Simulation summary

band alignment (HSE06, as a correction to r2SCAN+rVV10) gives the (001) surface plane of CuIn2AsTe2 [I-4m2] a lower of the HSE06 electron and hole injection barriers from InP of -0.50 eV, a VBO for holes coming from InP (HSE06, most stable face) of -0.50 eV and a HSE06 conduction band offset relative to InP for the most stable surface of -0.30 eV. band alignment (HSE06, as a correction to r2SCAN+rVV10) predicts that the (001) surface plane of TiNF [Pmmn] has a lower of the HSE06 electron and hole injection barriers from InP of -1.14 eV, a VBO for holes coming from InP (HSE06, most stable face) of 1.45 eV and a HSE06 conduction band offset relative to InP for the most stable surface of -1.14 eV. band alignment (HSE06, as a correction to r2SCAN+rVV10) predicts that the (010) surface plane of Cu2CdSiS4 [Pmn21] has a lower of the HSE06 electron and hole injection barriers from InP of 0.32 eV, a VBO for holes coming from InP (HSE06, most stable face) of 0.32 eV and a HSE06 conduction band offset relative to InP for the most stable surface of 0.65 eV. band alignment (HSE06, as a correction to r2SCAN+rVV10) gives the (010) surface of wolframite-type ScTaO4 [P2/c] a lower of the HSE06 electron and hole injection barriers from InP of 1.85 eV, a VBO for holes coming from InP (HSE06, most stable face) of 2.58 eV and a HSE06 conduction band offset relative to InP for the most stable surface of 1.85 eV. band alignment (HSE06, as a correction to r2SCAN+rVV10) gives the (11-1) surface of Sr2NdRuO6 [C2/m] (remark: from the mean of two faces 0.7 eV apart; about 1.0 eV more on a face of like energy) a lower of the HSE06 electron and hole injection barriers from InP of -0.59 eV. band alignment (HSE06, as a correction to r2SCAN+rVV10) predicts that the (101) surface of BiCdS2Cl [Pnma] has a lower of the HSE06 electron and hole injection barriers from InP of 0.11 eV, a VBO for holes coming from InP (HSE06, most stable face) of 1.29 eV and a HSE06 conduction band offset relative to InP for the most stable surface of 0.11 eV. band alignment (HSE06, as a correction to r2SCAN+rVV10) predicts that the (110) surface plane of thortveitite-type Cd2As2O7 (remark: about 0.5 eV less on a face of like energy) has a lower of the HSE06 electron and hole injection barriers from InP of -0.13 eV and a HSE06 conduction band offset relative to InP for the most stable surface of -0.13 eV.